At the r²SCAN+rVV10 on rescaled rev-vdW-DF2 geometries level, F absorbed interstitially just under the Si-terminated TaSi₂(101̄2) surface (1.0 fluorine atoms per nm², in the most stable of the sites lying up to 2.15 Å under the surface) (remark: the same calculation in rev-vdW-DF2 missed its lab check on pure metals; a host atom moved far off its site) shows an absorption energy of fluorine with respect to gaseous HF minus half a molecule of H₂ (negative values are exothermic) of 1.93 eV and an energy difference ΔE with respect to F at the surface adsorption site of 3.24 eV.
At the r²SCAN+rVV10 on rescaled rev-vdW-DF2 geometries level, subsurface S interstitial in Rh(111) (1.8 S/nm², most stable site at a depth of 2.15–4.3 Å) (remark: the same calculation in rev-vdW-DF2 missed its lab check on pure metals; the slab may have a lower magnetic state) shows an energy of absorption of sulfur with respect to gaseous H₂S minus H₂ (negative when exothermic) of 2.07 eV and an energy difference ΔE with respect to S at the surface adsorption site of 4.58 eV.
According to RPBE on rescaled rev-vdW-DF2 geometries, subsurface N interstitial in Ta(110) (1.6 N/nm², most stable site at a depth of 2.15–4.3 Å) (remark: the same calculation in rev-vdW-DF2 missed its lab check on pure metals) has an E_abs(N) vs. NH₃(g) − 3/2 H₂(g) (exothermic if < 0) of -1.31 eV and an energy difference ΔE with respect to N at the surface adsorption site of 0.42 eV.
At the rev-vdW-DF2 level, subsurface interstitial H under the Ir(100) surface (1.7 H atoms/nm², most stable site up to 2.15 Å deep) (remark: this method missed its lab check on pure metals; the real surface reconstructs, unlike this one) shows an incorporation energy of H with μ_H = ½ E(H₂) (gas-phase molecule, negative if exothermic) of 1.10 eV.
At the rev-vdW-DF2 level, subsurface interstitial C under the Ru(0001) surface (1.7 C atoms/nm², most stable site 2.15 to 4.3 Å deep) (remark: this method missed its lab check on pure metals) shows a carbon absorption energy from CH₄ gas with release of 2 H₂ to the gas phase (positive = endothermic) of 2.84 eV and an energy difference ΔE with respect to C at the surface adsorption site of 1.70 eV.
At the r²SCAN+rVV10 on rescaled rev-vdW-DF2 geometries level, subsurface interstitial H under the Pt(111) surface (2.1 H atoms/nm², most stable site up to 2.15 Å deep) (remark: the same calculation in rev-vdW-DF2 missed its lab check on pure metals) shows an incorporation energy of H with μ_H = ½ E(H₂) (gas-phase molecule, negative if exothermic) of 0.26 eV and an energy difference ΔE with respect to H at the surface adsorption site of 0.88 eV.
According to rev-vdW-DF2, subsurface interstitial F under the Ni/Si-terminated NiSi(111) surface (axes b < a < c, 1.3 F atoms/nm², most stable site up to 2.15 Å deep) (remark: this method missed its lab check on pure metals; a host atom moved far off its site; metastable, as a structure with a displaced host atom lies lower) has an absorption energy of fluorine with respect to gaseous HF minus half a molecule of H₂ (negative values are exothermic) of 1.85 eV and an energy difference ΔE with respect to F at the surface adsorption site of 3.66 eV.
According to RPBE on rescaled rev-vdW-DF2 geometries, subsurface interstitial C under the Al-terminated RuAl(100) surface (1.4 C atoms/nm², most stable site up to 2.15 Å deep) (remark: the same calculation in rev-vdW-DF2 missed its lab check on pure metals) has a carbon absorption energy from CH₄ gas with release of 2 H₂ to the gas phase (positive = endothermic) of 3.41 eV and an energy difference ΔE with respect to C at the surface adsorption site of 0.61 eV.